Simulation summary

According to PET-OMat-S (machine-learned potential), the (0001) surface of Mn3C2 in R-3c (8.8 Å film) has a surface formation energy of 2.45 J m⁻².
At the HISS level, a K₂HOBr(010) slab in P2₁/m (8.4 Å film) (remark: doubtful: it includes the strain energy of another functional's geometry) shows a surface formation energy of 0.25 J m⁻².
According to PBEsol, a V₂MoAu(110) slab in P4/mmm (8.8 Å film) has a surface formation energy of 2.24 J m⁻².
At the HSE06 level, a Mg₃SSe₂(010) slab in Cc (18.6 Å film) shows a surface formation energy of 0.54 J m⁻².
According to r2SCAN, a La₂SbSe(112̄0) slab in R3̄m (8.9 Å film) has a surface formation energy of 0.97 J m⁻².
According to PBEsol, a HgTlCl(100) slab in P4/nmm (8.7 Å film) has a surface formation energy of 0.21 J m⁻².
At the PET-OMat-S (machine-learned potential) level, an Y₃PdAl₃Si₂(101̄0) slab in P6̄2m (11.8 Å film) shows a surface formation energy of 1.17 J m⁻².
At the r2SCAN level, the (11-20) surface of BaMg2Ag2Ga2 in R-3m (11.3 Å film) shows a surface formation energy of 0.80 J m⁻².
At the rev-vdW-DF2 level, the (010) surface of Hf3TaNb2C6 in C2/m (9.6 Å film) (remark: doubtful: it includes the strain energy of another functional's geometry) shows a surface formation energy of 3.72 J m⁻².
According to PBEsol, the (100) surface of K4AgCl5 in I4 (14.3 Å film) has a surface formation energy of 0.16 J m⁻².
According to PBEsol, a TiNbMoZn(110) slab in P4mm (4.6 Å film) has a surface formation energy of 2.24 J m⁻².
According to SevenNet-l3i5 (machine-learned potential), a Ti₃Cu₄Al₂(112̄0) slab in P3̄m1 (6.4 Å film) has a surface formation energy of 1.49 J m⁻².
At the MACE-MPA-0 (machine-learned potential) level, the (11-20) surface of LaIrSbO6 in P312 (10.6 Å film) shows a surface formation energy of 1.18 J m⁻².
According to r2SCAN+SOC, a PtIn₅(100) slab in P2₁/m (8.3 Å film) (remark: doubtful: it includes the strain energy of another functional's geometry) has a surface formation energy of 0.59 J m⁻².
According to PBEsol, a ScHfN(112̄0) slab in P3m1 (8.0 Å film) has a surface formation energy of 2.04 J m⁻².
According to r2SCAN, a TaAlB(100) slab in Cmcm (8.2 Å film) has a surface formation energy of 3.07 J m⁻².